Calculated properties

When Re on Ni's site in amorphous Ni50Ta50 (mean over sites) is calculated with RPBE on r²SCAN geometries (remark: the same calculation in r2SCAN missed its lab check; a learned potential made the glass; only 2 sites gave a value; sites were chosen for an easy hop of the host's atom), the vacancy-hop activation energy relative to Ni self-diffusion (migration barrier difference minus binding energy) is -0.24 eV.